compound & theory & remark & result \\
\hline
lone Co adatom at a step of Pt(100) whose edge runs along a close-packed row & transition-state theory on PBEsol with r²SCAN+rVV10's prefactor & the same calculation in r2SCAN+rVV10 missed its lab check on barriers & rate per path of hopping on the terrace (25 °C) 1.9e-07 s⁻¹; rate per path of hopping on the terrace (100 °C) 0.0015 s⁻¹; rate per path of hopping on the terrace (250 °C) 41 s⁻¹; rate per path of hopping on the terrace (400 °C) 12000 s⁻¹ \\
lone Cr adatom at a step of Al(100) whose edge runs along a close-packed row & transition-state theory on PBEsol with r²SCAN+rVV10's prefactor & the same calculation in r2SCAN+rVV10 missed its lab check on barriers & rate per path of hopping on the terrace (25 °C) 3.3 s⁻¹; rate per path of hopping on the terrace (100 °C) 890 s⁻¹; rate per path of hopping on the terrace (250 °C) 530000 s⁻¹; rate per path of hopping on the terrace (400 °C) 1.9e+07 s⁻¹ \\
single palladium adatom at the B-type step edge, with its triangular microfacet, on hafnium (0001) & transition-state theory on r²SCAN+rVV10 with PBEsol's prefactor & this method missed its lab check on barriers; the slab's magnetism may be an artefact & rate per path of hopping on the terrace (25 °C) 4.1e+08 s⁻¹; rate per path of hopping on the terrace (100 °C) 2.3e+09 s⁻¹; rate per path of hopping on the terrace (250 °C) 1.7e+10 s⁻¹; rate per path of hopping on the terrace (400 °C) 4.9e+10 s⁻¹ \\
single tantalum adatom at the B-type step edge, with its triangular microfacet, on magnesium (0001) & transition-state theory on r²SCAN+rVV10 & this method missed its lab check on barriers; only a scale, as the barrier is under 3 kT & rate per path of hopping on the terrace (25 °C) 1.3e+11 s⁻¹; rate per path of hopping on the terrace (100 °C) 2e+11 s⁻¹; rate per path of hopping on the terrace (250 °C) 3.5e+11 s⁻¹; rate per path of hopping on the terrace (400 °C) 4.7e+11 s⁻¹ \\
single zinc adatom at the B-type step edge, with its triangular microfacet, on rhodium (111) & transition-state theory on PBEsol & the same calculation in r2SCAN+rVV10 missed its lab check on barriers & rate per path of hopping on the terrace (25 °C) 2.4e+10 s⁻¹; rate per path of hopping on the terrace (100 °C) 5.8e+10 s⁻¹ \\
a single Rh adatom at an A step (with a square microfacet) of Ag(111) & transition-state theory on RPBE with r²SCAN+rVV10's prefactor & the same calculation in r2SCAN+rVV10 missed its lab check on barriers; the adatom is metastable, as it's lower once it enters or rearranges the surface & rate per path of hopping on the terrace (25 °C) 2.9e+10 s⁻¹; rate per path of hopping on the terrace (100 °C) 6.3e+10 s⁻¹ \\
a single Au adatom at a B step (with a triangular microfacet) of Zr(0001) & transition-state theory on r²SCAN+rVV10 with PBEsol's prefactor & this method missed its lab check on barriers; the slab's magnetism may be an artefact; only a scale, as the barrier is under 3 kT & rate per path of hopping on the terrace (400 °C) 1.1e+11 s⁻¹ \\